crystal, symmetry, case, method, remark, vertical emission energy for radiative hole capture at charge state -1 [eV], E_abs for hole photoemission to the valence band from q = 0 (vertical) [eV]
monoclinic hafnium zirconium oxide (HfZrO4), "Pc, no. 7", "Mn-on-Hf substitution, spin-polarized, total moment 3 μB at charge state 0 and 4 μB at charge state -1", HSE06, the host also self-traps holes; such energies were too low in their lab check, 0.51, 3.39